DFT results

Cd2HgZn3Se6 [P3m1, #156], using the Cd2HgZn3S6 cell parameters by PBEsol => calculated VBM–CBM gap 0.55 eV